Formula	Space group	System	Functional	Remark	Planar fault energy [mJ/m²]
SiC (silicon carbide)	F4̄3m	3-layer microtwin on (111), both interfaces combined	LDA on r2SCAN geometries	not checked against measurements	-25.6
AlN	P63mc	inversion domain boundary of the type IDB* on (10-10), under 2% tensile biaxial strain in the plane	r2SCAN meta-GGA	not checked against measurements	170
AlSb (aluminum antimonide)	F4̄3m	CTB on (111), rotational twin, p-type, carrier concentration 10×10^20 cm^-3	HSE06 on r2SCAN geometries	not checked against measurements; the cell has little or no gap	11.1